First-principles data

SOGGA11 gives a neutral N interstitial in Mo4Pt3Ag [Cmm2] (32-atom cell) a DOS within ~0.4 eV of EF of 0.644 states/eV per atom.